Calculations on cubic K1 N2 P1 [Fd-3m, #227] with DFT (PBEsol) yield a static k value of 16.6.
Calculations on RbBiSTe [No. 160] with r2SCAN meta-GGA yield a static k value of 42.4.
Calculations on SrCu$_2$Te$_2$ [No. 139] with BLYP (remark: doubtful) yield a static k value of 41.2.
With DFT (PBEsol), we obtain for CdGa$_4$P$_4$Se [No. 160] (under uniaxial strain of +0.5% in the [0001] direction) (remark: doubtful) a static k value of 12.9.
With r2SCAN meta-GGA, we obtain for CsLi$_2$F$_3$ [No. 139] a static k value of 11.6.
Calculations on rocksaline MgMoN$_2$ ((10$\bar{1}$0) in-plane biaxial strain of +4.5%) with r2SCAN meta-GGA yield a static k value of 17.6.
Calculations on Y$_2$InCu$_3$O$_6$ [No. 12] (under 12 GPa pressure) with DFT (PBEsol) yield a static k value of 10.3.
With DFT (PBEsol), we obtain for YInF$_6$ [No. 225] a static k value of 5.8.
With r2SCAN+D4, we obtain for Rb$_2$CdF$_2$Cl$_2$ [No. 139] (under 6 GPa pressure) a static k value of 5.2.
Calculations on ordered Rb$_3$TeSe$_{0.5}$S$_{0.5}$ [No. 143] with DFT (PBEsol) yield a static k value of 7.5.
Calculations on SrCa$_4$CdSe$_6$ [No. 12] ((010) in-plane biaxial strain of -2.4%) with DFT (PBEsol) yield a static k value of 16.1.
Calculations on Na$_2$SiTeO$_6$ [No. 146] with r2SCAN+D3(BJ) yield a static k value of 7.2.
Calculations on YGaN$_2$ [No. 115] with DFT (PBEsol) yield a static k value of 13.4.
With r2SCAN+D3(BJ), we obtain for ZnHfN2 [I-42d] (+0.8% biaxial strain in the (001) plane) a static k value of 11.3.
Calculations on CsRbLiInH$_6$ [No. 156] ((0001) in-plane biaxial strain of -0.8%) with r2SCAN meta-GGA yield a static k value of 9.5.
Calculations on Al$_2$Si$_2$SO$_5$ [No. 8] with DFT (PBEsol) yield a static k value of 9.0.
With r2SCAN+D3(BJ), we obtain for LiAlTe2O8 [C2/m] (on the lattice of LiAlSe2O8) a static k value of 9.2.
With DFT (PBEsol), we obtain for Na$_4$AuIBrCl [No. 10] (ε = +1.6% along [001], all other strain components zero) a static k value of 8.0.
With DFT (PBEsol), we obtain for KAg$_2$SbCl$_6$ [No. 148] a static k value of 14.3.
Calculations on dolomite-type Cd$_{0.5}$Mg$_{0.5}$CO$_3$ [No. 148] with r2SCAN meta-GGA yield a static k value of 7.7.
With DFT (PBEsol), we obtain for zinc aluminum telluride [No. 111] a static k value of 11.2.
With r2SCAN+D3(BJ)-ATM, we obtain for BaGaAlTe$_4$ [No. 125] a static k value of 10.1.
With DFT (PBEsol), we obtain for CuCdAlTe3 [Cm] (remark: doubtful) a static k value of 12.3.
Calculations on NaMg$_2$AlS$_4$ [No. 121] with r2SCAN meta-GGA yield a static k value of 6.3.
Calculations on CsKCaH$_4$ [No. 107] with PBEsol+D3(BJ) yield a static k value of 11.9.
Measurements on V2O5 (Pmmn) find a static permittivity of 13.8. Calculations on alpha-V2O5 [Pmmn] with DFT (PBEsol) (remark: doubtful: two programs disagree under PBEsol) yield a static k value of 17.3.
With r2SCAN meta-GGA, we obtain for Ba$_3$Hf$_2$O$_7$ [No. 139] (+1.5% biaxial strain in (100), no Poisson relaxation) a static k value of 35.8.
With r2SCAN meta-GGA, we obtain for Ag4Zn2Si2Se3S5 [P1] (+4.5% uniaxial strain along [100]) a static k value of 9.4.
With r2SCAN meta-GGA, we obtain for NaCaLaBr$_6$ [No. 143] (-2.25% biaxial strain in (11$\bar{2}$0), no Poisson relaxation) a static k value of 10.2.
With r2SCAN meta-GGA, we obtain for K2TeBr4I2 [I4/m] (+3% biaxial strain in the (001) plane, other dimensions held) a static k value of 10.0.
With DFT (PBEsol), we obtain for Li$_2$YBiTe$_4$ [No. 10] a static k value of 39.2.
With DFT (PBEsol), we obtain for MgSbS$_2$Cl [No. 12] a static k value of 21.7.